formula	symmetry	system	method	remark	result
bare Mo(110)	-	reaction Mo(CO)6 → Mo(CO)5* + CO* at a full inhibitor layer of 1-octanethiol (bound by OctSH → C8H17S* + ½ H2; 5.9 per nm²), 1.54 nm² cell, gas at 10 Pa	transition-state theory on optB88-vdW//r²SCAN+rVV10	not checked against measurements; from a constrained structure, not a true saddle; the final products' energy is unknown; the inhibitors move aside, over an unknown barrier; the top may be a constrained point on the way into the layer; with estimated vibrations	log10 of the net turnover frequency in s⁻¹ at 150 °C, neglecting competing reactions -76.1; log10 of the net turnover frequency in s⁻¹ at 250 °C, neglecting competing reactions -61.7; log10 of the net turnover frequency in s⁻¹ at 350 °C, neglecting competing reactions -51.8
hydrogen-passivated Si0.5Ge0.5(100)-(2×1) surface with a single H on every dimer atom	-	reaction Ge-H* + Ge2H6 → Ge-GeH3* + GeH4, 1.22 nm² of surface per supercell	r²SCAN+rVV10	one random arrangement of the alloy	d_TS(H–Ge) of the bond formed in the reaction 1.67 Å; Ge-Ge separation at the saddle point (bond formed in the reaction) 3.13 Å; Ge–H separation at the saddle point for the bond that breaks 1.91 Å; Ge-Ge distance at the transition state, for a bond that the reaction breaks 2.92 Å; lower bound on the imaginary frequency of the transition state 313 cm-1
α-quartz silicon dioxide	P3_221, #154	silicon-site vanadium, minimum-energy configuration at every charge state	r2SCAN meta-GGA	the supercell may bias an open shell's anisotropy; not checked against measurements	lowest eigenvalue of the elastic dipole tensor in charge state 0 (positive for lattice expansion) 0.6 eV; middle principal value of the elastic dipole tensor P_ij at q = 0 (positive = expands the crystal) 1.0 eV; elastic dipole tensor, max. principal value (q = 0, > 0 for expansion) 5.5 eV
beta-trisilicon tetranitride	-	silicon-site arsenic, μ_tot(q = 0) = 1 μB, μ_tot(q = -1) = 0 μB, q = 0 in a metastable atomic configuration	HSE06 + one-dimensional multiphonon theory	it has rearranged away from the named sites; one charge is never the lowest (negative U); from an extrapolated curve; other routes probably dominate; near or past the s-wave limit, so it only shows fast capture; such values missed their lab check badly, and real capture can be far faster	direct multiphonon hole capture cross-section at 300 K, charge state -1 5.1e-15 cm²; direct multiphonon hole capture cross-section at 150 K, charge state -1 8.7e-15 cm²; direct multiphonon hole capture cross-section at 450 K, charge state -1 4.5e-15 cm²; hole trapping coefficient at 300 K via direct multiphonon emission, trap charge state -1 prior to capture 5.9e-08 cm³/s; local Arrhenius activation energy of the cross-section for capturing a hole at charge -1, near 300 K -0.01 eV
Si(100)-(2×1), with one H on each dimer atom	-	reaction BCl3 → BCl2* + Cl*, 1.18 nm² cell, gas at 10 Pa	transition-state theory on rev-vdW-DF2//r²SCAN+rVV10	this method missed its lab check on sticking probabilities; with estimated vibrations	decadic logarithm of the rate coefficient in s⁻¹ for reaction out of the adsorbed state at 250 °C -5.1
sublimation Al2(C7H17N2)2H4(s) → Al2(C7H17N2)2H4(g) (C7H17N2 has SMILES CN(C)CC(C)(C)C[NH-])	-	hypothetical P21/c molecular crystal with 2 formula units in the primitive cell, packing taken from the Ga analog	rev-vdW-DF2	this method missed its lab check on differences between like compounds; this functional's sublimation energies depend on the pseudopotentials	static sublimation energy without vibrational contributions 106.5 kJ mol⁻¹; enthalpy of sublimation at 298 K, estimated as the static sublimation energy minus 2RT 101.5 kJ mol⁻¹; energy required to separate the crystal into isolated molecules frozen at their crystal geometry 149.9 kJ mol⁻¹; molecular relaxation energy (gas-phase minimum minus isolated molecule at its crystal geometry) -43.5 kJ mol⁻¹
an isolated pair of neutral He and Pd atoms	-	lowest electronic state found, spin-unrestricted	scalar-relativistic r²SCAN	-	net number of unpaired spins at a separation of 1.3 Å 0.00; net number of unpaired spins at a separation of 1.4 Å 0.00; net number of unpaired spins at a separation of 1.5 Å 0.00; net number of unpaired spins at a separation of 1.6 Å 0.00; net number of unpaired spins at a separation of 1.8 Å 0.00; net number of unpaired spins at a separation of 2 Å 0.00
gas-phase Mg(NH2)⁺ production via e⁻ + Mg(NH2)2 → Mg(NH2)⁺ + NH2 + 2e⁻	-	-	PBE0-D3(BJ)//ωB97X-D3(BJ)	not checked against measurements	0 K thermochemical threshold energy 10.59 eV
reaction Ru(chd)(CO)* → Ru(CO)* + chd* on Ru(10-15)	-	chd: 1,3-cyclohexadiene	optB88-vdW//rev-vdW-DF2	this method puts whole depositions too far uphill	energy of reaction with all species adsorbed separately -0.36 eV
the reaction Al(N(CH3)2)3F* → Al(N(CH3)2)2F* + N(CH3)2* on Al-terminated RuAl(100)	-	-	rev-vdW-DF2	this method missed its lab check	activation barrier relative to the adsorbed reactant 0.55 eV
Ca/1H-MoS2 monolayer with one upper-face S monovacancy (one Ca atom, no substrate)	-	adsorption geometry, approach from the underside	r²SCAN+rVV10	-	Bader partial charge of calcium 1.52 e; Hirshfeld magnetic moment of Ca 0.01 μB; total spin moment M_tot 2 μB; shortest Ca–S interatomic distance 2.55 Å
monoclinic HfO2	P21/c	Al on Hf's site next to N on O's site, charge -1, spin 1/2, on the O site with 3 Hf at a mean 2.08 Å, about C1 symmetry, nucleus: O with 4 Hf at 2.12 to 2.27 Å, 3.03 Å from the atom with the most spin	r²SCAN on HSE06 geometries	this charge is never the stable one; in a test radical the isotropic part was over 25% off the all-electron value	isotropic ¹⁷O hyperfine constant A_iso -5.76 MHz; anisotropic ¹⁷O hyperfine coupling constant b (A∥ = a + 2b) -2.40 MHz
gas-phase dissociative ionization e⁻ + RhCp(CO)(NCMe) → Rh(CO)(NCMe)⁺ + Cp + 2 e⁻	-	NCMe: acetonitrile	ωB97M-V//ωB97X-D3(BJ)	not checked against measurements; a ground state's spin is unsure	0 K thermochemical threshold energy 9.43 eV
intermediate in the aqueous cleavage of the Si-Si bond of Si(SiH3)2(OH)-SiH3 (a cluster model of silicon) by HF2⁻	-	no further explicit waters, etchant at 1 mol/L, associative path; at this point: adduct	ωB97M-V/SMD//B3LYP-D4	-	Wiberg bond index of the Si–Si bond to the leaving group 0.95; intrinsic atomic orbital (IAO) charge on the Si center 0.60 e; IAO partial charge of the leaving silicon atom 0.36 e; Wiberg index of the Si–F bond just formed 0.40
hydroxylated monoclinic ZrO2 (-111) facet with 4.5 μ-OH groups per nm²	-	S atom (in SH; bonded to H, and to 2 Zr of the surface; accepting an H bond from O) of reacted H2S (split into SH (on Zr) and H (on O)), 0.75 nm⁻² coverage	r²SCAN on r²SCAN+rVV10 geometries	other products may be lower	ground-state q_Bader(S) -0.59 e; QTAIM charge of S in the presence of the core hole, including the hole's charge -0.35 e; number of electrons gained by the adsorbate on core-hole formation from Bader analysis, which overestimates the charge transfer 0.30
tungsten on the boron site in freestanding monolayer h-BN	-	-	r²SCAN+rVV10	depends on the cell's size; a lower bound, as the guest's own compounds aren't counted; not checked against measurements	E_form of the neutral defect, B-rich, W reference: bcc bulk 7.91 eV; E_form of the neutral defect, N-rich, W reference: bcc bulk 5.22 eV
bare bixbyite Y2O3(111) slab	-	etch step HCl(g) → Cl (on 3 Y) + H (on 1 O) (HCl splitting its H-Cl bond, starting over Y and O), simulation box with 1.94 nm² in-plane area	r²SCAN+rVV10	-	ZPE correction to the reaction energy (separated reactants → product) 0.13 eV
gaseous SnMe(NMe2)2	-	name: bis(dimethylamido)(methyl)tin	ωB97M-V//ωB97X-D3(BJ)	spin-contaminated	contribution of nitrogen 2p atomic orbitals to the molecular orbital that loses an electron on vertical ionization 32 %; contribution of tin 5p atomic orbitals to the molecular orbital that loses an electron on vertical ionization 31 %; contribution of tin 5s atomic orbitals to the molecular orbital that loses an electron on vertical ionization 17 %; contribution of carbon 2p atomic orbitals to the molecular orbital that loses an electron on vertical ionization 8 %; contribution of hydrogen 1s atomic orbitals to the molecular orbital that loses an electron on vertical ionization 8 %; r_rms of the orbital vacated on vertical ionisation 2.2 Å
oxygen vacancy near the interface of silicon (001) with HfO2	-	3.8 Å inside amorphous HfO2 from interface 1 between HfO2 and the upper (001) surface of Si, 4-fold Hf-coordinated site	HSE06 hybrid DFT	one site in one model; one charge is only metastable; this method missed its lab check	vertical charge transition level above the Si VBM (charge 0 → +1) 0.62 eV; relaxation energy after the vertical transition from charge 0 to +1 1.19 eV; configuration-coordinate difference ΔQ between the +1 and 0 charge states 5.1 amu^½ Å
bromellite (beryllia)	-	interstitial fluorine (F_i) diffusion, path: the lowest for long-range travel within one plane, charge -1	HSE06 hybrid DFT	not checked against measurements	activation barrier for hopping 0.49 eV
monoclinic (P21/c) Hf0.5Zr0.5O2 with Al on 6.25% and Ce on 3.12% of cation sites and compensating vacancies on 1.56% of O sites	-	relaxed lattice parameters and positions (zero stress), one Zr15Hf14Al2CeO63 SQS, no configurational averaging	HSE06 hybrid DFT	-	one third of the trace of the static dielectric tensor at fixed strain 18.9; lowest eigenvalue of the clamped static dielectric tensor 16.4; intermediate principal clamped static permittivity ε^S 20.0; highest principal static k value at fixed strain 20.3
an N vacancy near the interface of Si4O5N2 on Si(001)	-	3.7 Å into the amorphous Si4O5N2 from interface 2, at a site bonded to 3 Si	HSE06 hybrid DFT	one site in one model; this method missed its lab check	Fermi contact coupling of 29Si at the atom carrying the most spin, charge state 0 -763.7 MHz
elementary step TiCl4(ads) + Al(ads) → TiCl3(ads) + AlCl(ads) on the Al-terminated (110) surface of Al3Ti	-	-	harmonic transition-state theory on r²SCAN+rVV10//rev-vdW-DF2	the same calculation in rev-vdW-DF2 missed its lab check on barriers	log₁₀(k_1/s⁻¹), forward step, per site with θ = 1 for each adsorbed reactant, T = 200 °C 5.1; log₁₀(k_1/s⁻¹), forward step, per site with θ = 1 for each adsorbed reactant, T = 300 °C 6.5; log₁₀(k_1/s⁻¹), forward step, per site with θ = 1 for each adsorbed reactant, T = 400 °C 7.5
methyl-terminated OSG (SiCOH) with Me/Si ≈ 0.67 (Si27C18O45H54 cell)	-	reaction Si-CH3 + H2O → Si-OH + CH4 of one molecule with one Si-CH3 bond, single typical site: bond length 1.83 Å, Si under attack with 3 O and 1 C neighbors, departing C with 3 H and 1 Si neighbors and angles to the bond of 108°, 111° and 113°	PBE0-D3(BJ) on r²SCAN+rVV10 geometries	not checked against measurements; the glass is a bond-switching model	energy of the pre-reaction complex relative to the gas-phase molecule and the bare glass -0.40 eV
gas-phase Si(NH2)2⁺ production via e⁻ + Si(NH2)3 → Si(NH2)2⁺ + NH2 + 2e⁻	-	-	r²SCAN-D4//ωB97X-D3(BJ)	not checked against measurements	0 K thermochemical threshold energy 10.48 eV
3C-carborundum	-	silicon-site iron, minimum-energy configuration at every charge state	HSE06 hybrid DFT	the spin is unsure; not checked against measurements	ε(+1/0) − E_VBM at ΔV/V = -1.5% (hydrostatic) 0.658 eV; ε(+1/0) − E_VBM at ΔV/V = +1.5% (hydrostatic) 0.528 eV; (+1/0) transition level above the valence band maximum under -2% biaxial (001) in-plane strain, for the lowest-energy orientation 0.567 eV; (+1/0) transition level above the valence band maximum under +2% biaxial (001) in-plane strain, for the lowest-energy orientation 0.209 eV; Fermi level above E_V at which the stable charge state changes between +1 and 0, for the lowest-energy defect orientation at +1% strain under uniaxial stress along [110] 0.494 eV
an isolated pair of neutral Fe and Cu atoms	-	lowest electronic state found, relative to the separate atoms	scalar-relativistic MP2	not checked against measurements; less sure, as one determinant describes the pair poorly	pair potential V(r) at r = 1 Å 75.20 eV
sinoite (disilicon dinitride oxide)	-	boron interstitial, under the most favourable growth conditions for the dopant, Δμ_B = -0.45 eV relative to the elemental phase	r²SCAN with HSE06 band edges	a lower state may be missing; not checked against measurements	formation energy (charge +2, Fermi level at VBM) 0.65 eV; formation energy (charge +1, Fermi level at VBM) 2.63 eV; formation energy (charge 0, Fermi level at VBM) 4.91 eV; formation energy (charge -1, Fermi level at VBM) 8.30 eV; formation energy (charge -2, Fermi level at VBM) 13.73 eV; defect formation energy E^f for a mid-gap Fermi level 4.91 eV
bare α-Al2O3(0001)	-	etch step CCl4(g) → CCl3 (near the surface, with no covalent bond to it) + Cl (on 1 Al), where the CCl3 is held as a cation (CCl4 breaking its C-Cl bond), 1.37 nm² cell	rev-vdW-DF2//r²SCAN+rVV10	not checked against measurements	adsorption energy before reaction (negative if bound) -0.63 eV
amorphous oxide of In and Zn in the atomic ratio 1:3	-	Zn atom (bonded to 3 O and 1 H; to 4 O without the defect; 1.65 Å from the defect) at an O vacancy holding two H (charge 0; as two H on metals; the missing O was bonded to 1 In and 3 Zn; nearest metals Zn at 2.1 Å, Zn at 2.1 Å, Zn at 2.3 Å, In at 2.3 Å and Zn at 3.2 Å)	r2SCAN meta-GGA	not checked against measurements; a learned potential made the glass; with the core hole its sign may differ	initial-state zinc 1s core-electron binding energy minus its mean value in the film without defects 0.27 eV; Zn 1s BE shift (initial state only, same atom, defective minus pristine) 0.42 eV
amorphous In-Ga-Zn oxide (In:Ga:Zn = 1:2:1)	-	O atom (bonded to 1 In and 2 Ga; 3.08 Å from the defect) at an O vacancy holding one H (charge +1; as H on metal; the missing O was bonded to 1 In, 2 Ga and 1 Zn; nearest metals Zn at 1.9 Å, In at 2.0 Å, Ga at 2.4 Å, Ga at 2.9 Å and Ga at 3.2 Å)	LAK on r²SCAN geometries	such values missed their lab check; a learned potential made the glass; includes a lasting rearrangement of the glass	oxygen-17 quadrupolar coupling C_Q 5.24 MHz
the reaction SiCl3* → SiCl2* + Cl* on Ni(111)	-	-	harmonic transition-state theory on RPBE//rev-vdW-DF2	-	lg(k_fwd/s⁻¹) at 200 °C 11.7; lg(k_fwd/s⁻¹) at 300 °C 11.8; lg(k_fwd/s⁻¹) at 400 °C 11.9; lg(k_rev/s⁻¹) at 300 °C, site-normalised, unit coverages 6.9